Simulation summary

Calculations on a single Pt adatom at a type-A step edge (square microfacet) of Co(0001) with RPBE yield an energy at the step's foot relative to the terrace of -0.905 eV.

Calculations on the adsorbed product of the step O-H* + WF6 → O-WF5* + HF on OH-covered 4H-SiC (0001) face (one OH per topmost silicon atom) (coverage 1.02 per nm²) with r2SCAN on r2SCAN+rVV10 geometries (remark: an idealized termination; the product may have lower forms) yield a shift of the vacuum level by the adsorbate (relative to the adsorbate-free surface) of 0.82 eV.

Calculations on gaseous Pd(NH2)(acac)⁻ (doublet, anion of: (acetylacetonato)(amido)palladium) with ωB97X-D3(BJ) yield a Pd-N distance of 2.024 Å, a shortest Pd-O distance (center to ligand) of 2.162 Å, a longest Pd-O distance (center to ligand) of 2.329 Å, a smallest N-Pd-O angle of 112 degrees, a largest N-Pd-O angle of 165 degrees and a O-Pd-O angle of 83 degrees.

With rev-vdW-DF2, we obtain for the reaction (CH3)3CNH2* → CH3C(CH2)(CH3)NH2* + H* on Ru(0001) precovered with 1.3 dmpd per nm² (1.59 nm² cell, dmpd: 2,4-dimethylpentadienyl) (remark: this method missed its lab check on clean surfaces' barriers; any barrier to entering the layer is left out) an energy of the transition state relative to the gas-phase reactant of -0.57 eV.

With DFT (r2SCAN), we obtain for a substitutional carbon impurity neighboring a substitutional nitrogen impurity (C_Ge–N_Ge) in germanium (net spin 0 μB at charge -1 and 1 μB at charge -2, in a metastable form at charge -1) (remark: it has rearranged away from the named sites; one charge is never the lowest (negative U); depends on the cell's size; such energies were too low in their lab check) a vertical emission energy if radiative (electron capture at charge -1) of 0.15 eV, a vertical photoionization energy (electron release from charge -2) of 0.20 eV, a vertical emission energy if radiative (hole capture at charge -2) of 0.24 eV and a vertical photoionization energy (hole release from charge -1) of 0.30 eV.

With DD-PBE0 on HSE06 geometries, we obtain for Si on B's site next to a vacancy of N in BN (F-43m) (charge 0, spin 1, about C3v symmetry, nucleus: B with 4 N at 1.56 to 1.58 Å, 4.66 Å from the atom with the most spin, mean of 3 alike) an isotropic ¹¹B hyperfine coupling a of 2.99 MHz, an axial ¹¹B hyperfine coupling b (A∥ = a + 2b) of 0.53 MHz, a quadrupole coupling eQVzz/h of ¹¹B of 0.14 MHz and a net spin on the atom (in its Voronoi cell) of 0.005 electrons.

Calculations on a carbon-on-oxygen substitution neighboring a silicon-on-hafnium substitution (C_O–Si_Hf) in m-hafnium(IV) oxide (on the O site with 3 Hf neighbours at a mean 2.08 Å, net spin 1 μB at charge +3 and 0 μB at charge +2) with DFT (r2SCAN) (remark: it has rearranged away from the named sites; such energies were too low in their lab check) yield a vertical emission energy if radiative (electron capture at charge +3) of 1.38 eV and a vertical photoionization energy (electron release from charge +2) of 4.07 eV.

Calculations on the band of the rock of CH3 bonded to C (mixed with the C-C stretch of CH3 bonded to C; wag of CH2 bonded to C and three Mo; the 3rd highest in wavenumber of 5 such; one mode per cell) at the reacting site after the step ZnEt2 → ZnEt* + Et* on clean Mo(110) (1.1 nm² cell) with r2SCAN+rVV10 (remark: not checked against measurements; the product may have lower forms) yield an infrared intensity (per cell, field normal to the surface) of 0.0 km/mol.

With LAK on r2SCAN geometries, we obtain for Zn-substituted GaSb (F-43m, 1.56% Zn occupancy on the Ga site, 2.7×10²⁰ cm⁻³) (periodic array of neutral dopants, at the undoped r2SCAN+rVV10 lattice, no spin-orbit coupling) (remark: not checked against measurements) a Fermi level below the valence band edge (undoped host with as many holes in rigid bands) of 0.164 eV and a density of states at the Fermi level (undoped host with as many holes in rigid bands) of 2.6e+21 per eV per cm³.

Calculations on (111) cleavage with Ni occupying interstitial sites on the fracture plane in elemental silicon (Fd-3m) (1.95 Ni per nm² or 1 per 4 primitive cells of the plane, neutral cell, cut between atomic planes 2.36 Å apart) with DFT (r2SCAN) yield a rigid separation energy (at a rigid opening of 0.25 Å) of 0.243 J/m², a rigid separation energy (at a rigid opening of 0.45 Å) of 0.615 J/m², a rigid separation energy (at a rigid opening of 0.56 Å) of 0.837 J/m², a rigid separation energy (at a rigid opening of 0.65 Å) of 1.020 J/m², a rigid separation energy (at a rigid opening of 0.9 Å) of 1.507 J/m² and a rigid separation energy (at a rigid opening of 2.2 Å) of 3.042 J/m².

Calculations on the reaction O-H* + InMe3 → O-InMe2* + CH4 (first ligand exchange) on dried amorphous SiO2, with strained, exposed Si and 1.4 free OH per nm² (1.45 nm² cell) with HSE06-D3(BJ)//r2SCAN+rVV10 (remark: one patch of a glass that a learned potential made) yield a theoretical gap of the thin slab with its surface states (before the step) of 6.89 eV, a highest occupied level of the slab (before the step, relative to vacuum) of -8.95 eV, a lowest unoccupied level of the slab (before the step, relative to vacuum) of -2.05 eV, a theoretical gap of the thin slab with its surface states (at the transition state) of 5.04 eV, a theoretical gap of the thin slab with its surface states (after the step, with any gaseous product gone) of 5.40 eV and a highest occupied level of the slab (after the step, with any gaseous product gone, relative to vacuum) of -7.36 eV.

Calculations on an In atom (neighbours O at 2.13, 2.14, 2.19, 2.23 and 2.29 Å; H at 1.95 Å; nearest metal Zn at 3.12 Å; 1.94 Å from the defect) at an O vacancy holding two H (charge 0; as two H on metals; the missing O was bonded to 3 In; nearest metals In at 1.9 Å, In at 2.3 Å, In at 2.4 Å, Zn at 3.2 Å and Zn at 3.3 Å) in amorphous indium zinc oxide with an atomic In:Zn ratio of 1:1 with LAK ΔSCF on r2SCAN geometries (remark: not checked against measurements; a learned potential made the glass; includes a lasting rearrangement of the glass) yield a core-level In 3d binding-energy shift (relative to its element's mean in the defect-free film) of -0.11 eV.

Calculations on B on C's site at the perfect 60° dislocation in C (Fd-3m) (Burgers vector 1/2⟨110⟩, line along ⟨110⟩, glide plane (111), core structure: glide set, with a 5/7 ring and its core atoms paired along the line, one defect per 10.1 Å of line) with dielectric-dependent r2SCAN hybrid on r2SCAN geometries (remark: the same calculation in r2SCAN missed its lab check in Si) yield a binding energy to the dislocation (positive if they attract, charge -1) of 1.45 eV.

Calculations on a Ga atom (bonded to 4 O; 3.65 Å from the defect) at an O vacancy (charge 0; the missing O was bonded to 3 In; nearest metals In at 1.7 Å, In at 2.0 Å, In at 2.2 Å, In at 3.2 Å and In at 3.3 Å) in amorphous In-Ga oxide (In:Ga = 2:1) with DFT (r2SCAN) (remark: such values missed their lab check; a learned potential made the glass) yield a quadrupole coupling C_Q of ⁷¹Ga of 10.3 MHz and a field-gradient asymmetry η of 0.87.

With RPBE ΔSCF on r2SCAN+rVV10 geometries, we obtain for a C atom (in C6H7; bonded to 3 H and C) of reacted Pt(MeCp)Me3 (split into C2H6Pt (on Ni and Si), C6H7 (on Ni and Si) and CH3 (on Si)) on clean NiSi(010) slab (Miller indices referred to the Pnma cell with b shortest) (coverage 0.89 per nm²) (remark: not checked against measurements; the thin slab distorts; the surface is metastable, as it has a lower form; other products may be lower) a core-level C 1s binding-energy shift (relative to C bonded to 3 H and C in gaseous Pt(MeCp)Me3, after adding the adsorbate-free surface's work function) of -1.25 eV.

With DFT-PBEsol, we obtain for vacancy-mediated tantalum diffusion on the titanium sublattice in alpha-titanium (path: the lowest for long-range travel) (remark: a rival form or path lies close; this method missed its lab check) a migration volume (positive if pressure raises the barrier) of -3.0 Å³, a slope of the migration barrier with tensile biaxial strain in the (001) plane of 32 meV/%, a slope of the migration barrier with tensile strain under uniaxial stress along [100] (minimum over orientations) of -7 meV/% and a slope of the migration barrier with tensile strain under uniaxial stress along [100] (maximum over orientations) of 41 meV/%.

Calculations on a tantalum-on-zinc substitution (Ta_Zn) in ordered Mg0.25Zn0.75Se (P-43m) (an ordered alloy) with r2SCAN with HSE06 band edges (remark: a further charge may be stable) yield a highest stable charge of 3 e and a lowest stable charge of 0.00 e.

With r2SCAN+rVV10 with HSE06 band edges + a hydrogenic model with r2SCAN's band mass, we obtain for Be on Sb's site in BiSbTe3 (P2/m) (an ordered alloy) (remark: an unsure finite-size correction; spin-orbit coupling matters here, and is left out; this method missed its lab check) a transition level above valence band (0/-1) of 0.00 eV and a transition level below conduction band (0/-1) of 0.60 eV.

With r2SCAN+rVV10, we obtain for the etch step HF(g) → F (on 1 In) + H (on 1 As) (HF splitting its H-F bond, starting over In and As) on uncovered InAs (110) crystal face (1.57 nm² cell) a F-H distance at the transition state (a bond that the reaction breaks) of 1.43 Å and a lower bound on the transition state's imaginary frequency of 555 cm-1.

Calculations on a tungsten-on-gallium substitution (W_Ga) in β-gallium sesquioxide (charge +1, spin 1, on the Ga site with 6 O at a mean 2.00 Å, about C1 symmetry, nucleus: Ga with 4 O at 1.82 to 1.86 Å, 3.41 Å from the atom with the most spin) with DD-PBE0 on HSE06 geometries (remark: the isotropic part lacks core polarization) yield an isotropic ⁶⁹Ga hyperfine coupling a of 31.7 MHz and an axial ⁶⁹Ga hyperfine coupling b (A∥ = a + 2b) of 1.61 MHz.

Calculations on a ferroelectric o-phase (Pca21) Hf0.5Zr0.5O2 (001) layer between two grounded O-terminated RuO2 (100) contacts (6 cation planes thick, ordered alloy, rutile RuO2 strained to fit the film, abrupt single-domain model, polarization counted from cubic fluorite, polarity named as it started, planes counted from the interface that the polarization points away from) with r2SCAN+rVV10 (remark: not checked against measurements; the film distorted out of its phase) yield an out-of-plane polar cation-anion offset in cation plane 2 of -0.03 Å, an out-of-plane polar cation-anion offset in cation plane 3 of 0.13 Å, an out-of-plane polar cation-anion offset in cation plane 4 of 0.02 Å and an out-of-plane polar cation-anion offset in cation plane 5 of 0.12 Å.

With DD-PBE0 on HSE06 geometries, we obtain for an iridium-on-aluminum substitution (Ir_Al) in aluminium nitride (charge +1, spin 1/2, about C1 symmetry, nucleus: Al with 4 N at 1.87 to 1.88 Å, 3.25 Å from the atom with the most spin) (remark: the isotropic part lacks core polarization) an isotropic ²⁷Al hyperfine coupling a of 18.3 MHz and an axial ²⁷Al hyperfine coupling b (A∥ = a + 2b) of 2.09 MHz.

With r2SCAN ΔSCF on r2SCAN+rVV10 geometries, we obtain for a Ta atom (bonded to 5 F, and to 3 O of the surface) of intact adsorbed TaF5 on bare, unpassivated (0001) surface of the α polymorph of Al2O3 (coverage 0.73 per nm²) (remark: its lab check passed, but had no case like this; its calibration, in a metal, may not carry over; less sure, as electrons probably drifted into a level that the hole pulls down; less sure for a transition metal in a compound) a core-level Ta 4f7/2 binding energy (from the vacuum level of the adsorbate-free surface, calibrated to one measured line) of 33.33 eV.

Calculations on a carbon-on-oxygen substitution (C_O) in magnesium monoxide (net spin 1 μB at charge -1 and 0 μB at charge -2) with hybrid DFT (HSE06) yield a mass-weighted displacement ΔQ between the charge states (-1/-2) of 1.21 amu^½ Å and a largest displacement of an atom between the charge states (-1/-2) of 0.07 Å.

With HSE06 on r2SCAN geometries, we obtain for a Ga atom (bonded to 4 O; 3.95 Å from the defect) at interstitial H (charge -1; as a hydroxyl; nearest metals Zn at 2.4 Å, In at 2.6 Å, Ga at 2.6 Å, Ga at 2.6 Å and Zn at 2.7 Å) in amorphous 1:3:6 indium-gallium-zinc oxide (remark: such values missed their lab check; a learned potential made the glass; metals trap two of the electrons, and in HSE06 such forms are almost never as stable as charge +1) a quadrupole coupling C_Q of ⁷¹Ga of 16.6 MHz.

Calculations on Si on Ga's site with added H near the interface of Al2SiO5 on GaN(0001) (3.5 Å into the GaN from interface 1, the Ga face, (0001), of GaN against Al2SiO5) with DFT (r2SCAN) (remark: one site in one model; the passivant doesn't stay bonded at the defect; not checked against measurements) yield a binding energy (positive if bound) relative to a free H atom (charge +1 before and after) of -0.63 eV, a binding energy (positive if bound) relative to a free H atom (Fermi level at the VBM of GaN) of 2.23 eV and a binding energy (positive if bound) relative to a free H atom (Fermi level at mid-gap of GaN) of 1.05 eV.

Calculations on a regular Si-Si bond with added O near the interface of SiO2 on Si0.75Ge0.25(001) strained to Si (1.6 Å into the Si0.75Ge0.25 from interface 1) with HISS (remark: one site in one model; not checked against measurements) yield a binding energy (positive if bound) relative to a free O atom (charge 0 before and after) of 7.16 eV, a binding energy (positive if bound) relative to a free O atom (Fermi level at the VBM of Si0.75Ge0.25) of 7.16 eV, a binding energy (positive if bound) relative to a free O atom (Fermi level at mid-gap of Si0.75Ge0.25) of 7.16 eV and a binding energy (positive if bound) relative to a free O atom (Fermi level at the CBM of Si0.75Ge0.25) of 7.16 eV.

Calculations on a silicon-on-indium substitution neighboring a missing indium atom (Si_In–v_In) in indium monophosphide (charge -1, spin 1/2, about C1 symmetry, nucleus: In with 4 P at 2.55 to 2.57 Å, 2.56 Å from the atom with the most spin) with r2SCAN on HSE06 geometries yield a net spin on the atom (in its Voronoi cell) of 0.002 electrons.

With r2SCAN ΔSCF on r2SCAN+rVV10 geometries, we obtain for a Si atom (bonded to 3 H and Si) of intact adsorbed Si2H6 on uncovered, distorted (100) face of TaN in its cubic phase (coverage 0.65 per nm²) (remark: not checked against measurements; the thin slab distorts; the surface is metastable, as it has a lower form; the slab is probably too thin, so it may be 0.4 eV off; at best metastable, as a reacted form is lower) a core-level Si 2p3/2 binding-energy shift (relative to Si bonded to 3 H and Si in gaseous Si2H6, after adding the adsorbate-free surface's work function) of -2.60 eV, an initial-state part of the Si 2p3/2 shift (relative to Si bonded to 3 H and Si in gaseous Si2H6, after adding the adsorbate-free surface's work function) of -0.01 eV and a final-state (screening) part of the Si 2p3/2 shift (relative to Si bonded to 3 H and Si in gaseous Si2H6, after adding the adsorbate-free surface's work function) of -2.59 eV.

With r2SCAN ΔSCF on r2SCAN+rVV10 geometries, we obtain for a C atom (bonded to 2 H, C and In) of intact adsorbed (3-dimethylaminopropyl)dimethylindium on clean Cu(111) (coverage 1.14 per nm²) (remark: not checked against measurements; partly dissociated, with a bond stretched by over 18%; at best metastable, as a reacted form is lower) a core-level C 1s binding-energy shift (relative to C bonded to 2 H, C and In in gaseous InMe2(dmp), after adding the adsorbate-free surface's work function) of -0.99 eV, an initial-state part of the C 1s shift (relative to C bonded to 2 H, C and In in gaseous InMe2(dmp), after adding the adsorbate-free surface's work function) of 1.12 eV and a final-state (screening) part of the C 1s shift (relative to C bonded to 2 H, C and In in gaseous InMe2(dmp), after adding the adsorbate-free surface's work function) of -2.11 eV.

Calculations on an O atom (bonded to 3 Ga; 2.78 Å from the defect) at an O vacancy (charge 0; the missing O was bonded to 1 In and 2 Ga; nearest metals In at 1.3 Å, Ga at 1.8 Å, Ga at 2.4 Å, In at 3.3 Å and Zn at 3.5 Å) in amorphous 2:3:1 indium-gallium-zinc oxide with DFT (r2SCAN) (remark: not checked against measurements; a learned potential made the glass; with the core hole its sign may differ) yield an initial-state O 1s binding-energy shift (relative to its element's mean in the defect-free film) of -0.13 eV and an initial-state O 1s binding-energy shift (relative to the same atom without the defect) of 0.03 eV.

With one-shot HSE06 on r2SCAN+rVV10 orbitals and geometries, we obtain for a vacuum-separated ZrO2 (011) slab containing 8 cation planes and constructed from the non-centrosymmetric orthorhombic structure (space group Pca2_1) (polar axis c, with 3 × (O replaced by 2 F) on each face per 38 Å² cell) (remark: not checked against measurements; includes the effect of the field from its faces' net charge; the bare film is only metastable) an energy change from the bare film (per O replaced by 2 F, taking up HF and giving off H2O, negative if favorable) of -1.877 eV.